Calculated properties

| Crystal | Case | Functional | Remark | (+6/+5) charge transition level above the a-InGaZnO4 VBM [eV] | (+5/0) charge transition level above the a-InGaZnO4 VBM [eV] |
|---|---|---|---|---|---|
| near-interfacial V_O with a neighboring 2 O → 2 N substitution in the a-SiO2/a-InGaZnO4 stack (model 2) | 1.3 Å deep in a-InGaZnO4, measured from interface 2 | HISS | one site in one model; the defect moves or rebonds away from this site; includes a wider rearrangement of the stack; an unsure charge correction; the same calculation in HSE06 missed its lab check | 1.77 | 2.34 |